thermal ALD of Co on Co(0001) using Co(CH2CHCH2)(CO)3 and (CH3)3CNH2, doses: 10 Pa for 2 s then 100 Pa for 10 s, with 5 s purges | a mean-field microkinetic model on r2SCAN+rVV10//rev-vdW-DF2 (worse than guessing on published processes) (remark: this model missed its lab check; the model has no sink for the precursor's carbon, so any that stays limits growth; saturation is unsure, as dense layers rebuild the surface; unlimited, CVD-like growth from an endless supply of gas, with solid C favoured; the precursor alone deposits more if its residues can form a compound) | net growth per cycle (GPC) of Co at 300 °C 6.2 atoms/nm² | net growth per cycle (GPC) of Co at 400 °C 17 atoms/nm²
gaseous GeO, name: germanium monoxide | binary-encounter-Bethe (BEB) theory on G0W0 levels//ωB97X-D3(BJ) (remark: this method missed its lab check) | σ_max (total electron-impact ionization) 5.08 Å²
bixbyite diindium trioxide [Ia-3], Be substituting for In, charge 0, spin 1/2, on the In site with 6 O at a mean 2.19 Å, about C1 symmetry, nucleus: In with 6 O at 2.13 to 2.28 Å, 4.75 Å from the atom with the most spin | hybrid DFT (HSE06) (remark: a lower, rearranged state exists; the isotropic part lacks core polarization) | principal ¹¹⁵In hyperfine coupling constant of smallest magnitude -35.9 MHz | intermediate-magnitude principal value of the ¹¹⁵In hyperfine tensor -40.9 MHz | largest-magnitude principal component of the indium-115 hyperfine interaction -41.2 MHz
CuAl2 [I4/mcm], O-S pair (interstitial O and interstitial S), θ phase structure, 96-site supercell, 4.47 Å apart, sharing no host neighbours, O beside 4 Al, S beside 4 Al | RPBE on rescaled r2SCAN geometries (remark: not checked against measurements; the lone S has another site of nearly the same energy) | pair binding energy (positive when binding is favorable) -0.123 eV
AlOF in the amorphous phase, ligand transfer F* + SiCl3(CH3) → Cl* + SiFCl2(CH3), which hands Cl to a top Al atom (originally bonded to 4 F and 2 O), simulation cell with a 1.39 nm² cross-section parallel to the surface | HSE06-D3(BJ)//r2SCAN+rVV10 (remark: r2SCAN+rVV10 missed its lab check on barriers; one site of one small amorphous model; the barrier may be largely the molecule's release from another site; the starting site has a lower form) | energy barrier from the adsorbed state 1.18 eV | apparent activation barrier relative to the separated reactants 0.41 eV | reverse activation barrier relative to the adsorbed products 1.50 eV | E_a,overall (largest rise from any state to a later one, incl. desorption) 1.18 eV
reaction Ir(EtCp)(chd)* → Ir(cyclo[CH2CHCHCHCHCH])(EtCp)* + H* on Ir(211) precovered with 7.7 O per nm², 1.82 nm² cell, chd: 1,3-cyclohexadiene | harmonic transition-state theory on optB88-vdW//rev-vdW-DF2 (remark: the same calculation in rev-vdW-DF2 missed its lab check on clean surfaces' barriers; a lower path may have been missed; may be too fast, as any rise to the separated fragments isn't counted) | log10(reaction probability per collision from the gas) at 300 °C, site blocking by the layer ignored 0.0
amorphous In-Zn mixed oxide with a molar In-to-Zn ratio of 2:1, O atom (bonded to 3 In and 1 Zn; to 1 In and 2 Zn without the defect; 2.68 Å from the defect) at an O vacancy with one H 3.7 Å away (charge -1; as H on metal; the missing O was bonded to 1 In and 2 Zn; the metals nearest to the vacant site are Zn at 1.7 Å, In at 1.8 Å, Zn at 1.8 Å, Zn at 3.0 Å and In at 3.4 Å) | HSE06 on r2SCAN geometries (remark: such values missed their lab check; a learned potential made the glass; it may ionize in a larger cell; metals trap two of the electrons, and in HSE06 such forms are almost never as stable as charge +1; the sign means little, as η is near 1) | NQCC C_Q for ¹⁷O 1.93 MHz
α-cristobalite SiO2(101) with 4.9 single silanols per nm², reaction La-O-H* + LaCp3 → La-O-La(C5H5)2* + CpH (next cycle's ligand exchange; following O-H* + LaCp3 → O-La(C5H5)2* + CpH and then O-La(C5H5)2* + H2O → O-La(C5H5)(OH)* + CpH and then O-La(C5H5)(OH)* + H2O → O-La(OH)2* + CpH; the grafted La is bonded to two O and two OH of the surface), 1.63 nm² cell | rev-vdW-DF2//r2SCAN+rVV10 (remark: r2SCAN+rVV10 missed its lab check on barriers; a higher saddle may lie on the way; the reference surface relaxed to a lower form; the starting fragment isn't quite the equation's) | reaction barrier with respect to the adsorbed initial state 0.84 eV | transition state energy E_TS referenced to the non-interacting reactants -0.64 eV | activation barrier for the reverse reaction, starting from the adsorbed products 0.53 eV
NH2/NH-terminated β-Si3N4(0001) (6.0 NH2 nm⁻², 6.0 NH nm⁻²), band of the antisymmetric N-H stretch of weakly hydrogen-bonded NH2 bonded to Si (7 modes per cell) at the reacting site before the step N-H* + HfI4 → N-HfI3* + HI, cell covering 1.5 square nanometres | r2SCAN+rVV10 (remark: such values missed their lab check in r2SCAN+rVV10; rough for a hydrogen-bonded group) | anharmonic frequency (Morse estimate) 3441 cm^-1
reaction Al(iPr-amd)(CH3)2* → Al(iPr-amd)(CH3)* + CH3* on Al/Cu-terminated η2-CuAl(001) (axes b < c < a), iPr-amd: N,N'-diisopropylacetamidinate | rev-vdW-DF2 (remark: this method puts whole depositions too far uphill) | energy of reaction with all species adsorbed separately -0.97 eV
Si2N2O [Cmc21], B on Si's site next to N on O's site, charge 0, spin 1, about C1 symmetry, nucleus: N with 1 B at 1.55 Å and 2 Si at 1.72 to 1.73 Å, 2.53 Å from the atom with the most spin | hybrid DFT (HSE06) | ¹⁴N HFC principal value A_ii (lowest in magnitude) 0.50 MHz | ¹⁴N A-tensor eigenvalue of intermediate magnitude 0.64 MHz | largest-magnitude principal value of the ¹⁴N hyperfine tensor 5.93 MHz | core-polarization contribution to the ¹⁴N isotropic hyperfine coupling constant -1.66 MHz
chlorinated (-111) facet of m-HfO2 carrying 9.2 Cl per square nanometre, ligand transfer Cl* + SiI(CH3)3 → I* + SiCl(CH3)3, which hands I to a top Hf atom (originally bonded to 4 O and 3 Cl), simulation cell with a 1.31 nm² cross-section parallel to the surface | r2SCAN+rVV10 (remark: this method missed its lab check on barriers; a lower path may exist; includes the strain of a crowded layer) | energy barrier from the adsorbed state 2.11 eV | apparent activation barrier relative to the separated reactants 1.69 eV
Pca2₁ HfO2 with an uncompensated oxygen-vacancy concentration of 3.12% of the O sublattice, (001) film at +2% biaxial strain, Hf32O62 cell, lowest unconstrained path found for polarization reversal in 32 formula units | DFT (r2SCAN) (remark: not checked against measurements; the path passes a structure below both polar states; the saddle is unconfirmed; its saddle is one of uniform reversal; a path that begins at a vacancy wasn't tried) | activation barrier for ferroelectric switching 26.8 meV per formula unit
bare CoSi2(111), ending in a Si-Co-Si trilayer, Cl atom (in Cl3Ta; bonded to Ta, and to Si of the surface) of reacted TaCl5 (split into Cl3Ta (on Co and Si), Cl (on Si) and Cl (on Co and Si)), coverage 0.91 per nm² | RPBE ΔSCF on r2SCAN+rVV10 geometries (remark: not checked against measurements; other products may be lower) | ΔE_B(Cl 2p3/2) + Φ(adsorbate-free surface), relative to the average over 5 Cl bonded to Ta in gaseous TaCl5 -2.15 eV
the gas-phase protolysis HfI4 + HN(CH3)2 → Hf(N(CH3)2)I3 + HI | ωB97M-V//ωB97X-D3(BJ) | κ_Eck at 100 °C for the highest-lying TS 1 | κ_Eck at 200 °C for the highest-lying TS 1 | κ_Eck at 300 °C for the highest-lying TS 1 | κ_Eck at 400 °C for the highest-lying TS 1
orthorhombic rhodium monosilicide [Pnma], one Cl atom captured by the Rh monovacancy, Cl adjacent to 4 Si and 1 Rh, including the cost of creating the Rh vacancy, relative to gas-phase Cl2 and pure rhodium | PBEsol on rescaled r2SCAN geometries (remark: not checked against measurements) | solution energy without ZPE correction 3.97 eV | energy of dissolution (r2SCAN ZPVE included) 4.01 eV
tetragonal hafnium(IV) silicate [I41/amd], defect pair of B substituting for Si and an O vacancy defect, charge 0, spin 1/2, about Cs symmetry, nucleus: Si with 4 O at 1.62 to 1.63 Å, 3.6 Å from the atom with the most spin | hybrid DFT (HSE06) (remark: the isotropic part lacks core polarization) | isotropic part of the ²⁹Si hyperfine tensor -12.2 MHz | A_dip(²⁹Si) (A∥ = A_iso + 2A_dip) -0.70 MHz
(0001)-oriented α-Al2O3 with a hydroxylated surface (15.3 bridging OH sites/nm²), band of the symmetric Si-O stretch of O bonded to C and Si (mixed with the skeletal bend at Si bonded to C and three O; the higher in wavenumber of 2 such; one mode per cell) at the reacting site after the step O-H* + SiPh(OMe)3 → O-SiPh(OMe)2* + MeOH, cell covering 1.4 square nanometres | rev-vdW-DF2 (remark: the product may have lower forms) | average length of the stretching bonds 1.670 Å
OH/H-terminated Si(100)-(2×1) (one of each per dimer, all OH on the same side of the dimer row), surface Si atom (bonded to H and 2 Si, and to C of the adsorbate; 1.4 Å below the adsorbate-free surface's top heavy atom) beside reacted C2H2 (inserted into a surface Si-Si bond), surface coverage 0.85 nm⁻² | HSE06 ΔSCF on r2SCAN+rVV10 geometries (remark: the surface is metastable, as it has a lower form; other products may be lower) | E_B(Si 2p3/2) (adsorbate-free surface E_vac = 0, calibrated to one experimental line) 104.10 eV | Si 2p3/2 binding energy shift relative to the substrate peak 0.42 eV
reaction [Ce(H2O)8]³⁺ + C7H5O2⁻ ⇌ [Ce(C7H5O2)(H2O)7]²⁺ + H2O in aqueous solution, ligand, in any protonation state: benzoate | r2SCAN-D4/SMD//B3LYP-D4 with 12 explicit outer waters (remark: the same calculation in ωB97M-V/SMD missed its lab check; the method's mean absolute error on like measurements is 2.9 log units; Ce's f orbital was held fixed, which can move it by several kJ/mol) | common logarithm of the equilibrium binding constant at 25 °C 5.2
gas-phase dissociative ionization e⁻ + Ti(OMe)4(SMe2) → Ti(OMe)3(SMe2) + OCH3⁺ (rearranged) + 2 e⁻ | ωB97M-V//ωB97X-D3(BJ) (remark: not checked against measurements) | 0 K thermochemical threshold energy 10.93 eV
single Cu adatom at a type-A step edge (square microfacet) of Os(0001) | transition-state theory on RPBE with r2SCAN+rVV10's prefactor (remark: the same calculation in r2SCAN+rVV10 missed its lab check on barriers) | rate constant k(25 °C) per path for hops along the step's lower edge 2400 s⁻¹ | rate constant k(100 °C) per path for hops along the step's lower edge 190000 s⁻¹ | rate constant k(250 °C) per path for hops along the step's lower edge 2.8e+07 s⁻¹ | rate constant k(400 °C) per path for hops along the step's lower edge 4.4e+08 s⁻¹
amorphous phase of In-Ga-Zn-O with 3:1:1 cation stoichiometry, O atom (bonded to 3 In and 1 Ga at 1.90 to 2.38 Å), no defects, quench #6 | r2SCAN with semicore states (remark: such values missed their lab check; a learned potential made the glass) | NQCC C_Q for ¹⁷O 2.27 MHz
surface reaction Mo(NH3)P(PF3)(ads) → MoP(PF3)(ads) + NH3(ads) on Mo/N-terminated β-Mo2N(001) | optB88-vdW//rev-vdW-DF2 (remark: this method puts whole depositions too far uphill; the program warned about an electronic state) | energy of reaction with all species adsorbed separately 0.01 eV